crystal & symmetry & theory & result \\
\hline
Ag$_{2}$BiGaTe$_{4}$ & I-4 & DFT (r2SCAN) & volumetric mass density 6.049 g cm⁻³; mean NN distance 2.736 Å; unit cell dimension a 6.519 Å; unit cell dimension c 12.98 Å; mean bond length between the Te site and its 4 nearest neighbours 2.826 Å \\
Sn$_{6}$SiS$_{2}$O$_{6}$ & R3m & r2SCAN+rVV10 & volumetric mass density 4.819 g cm⁻³; mean NN distance 2.000 Å; unit cell dimension a 7.300 Å; unit cell dimension c 20.17 Å; average distance between each O atom and its closest neighbour 1.855 Å; average distance between each S atom and its closest neighbour 2.339 Å \\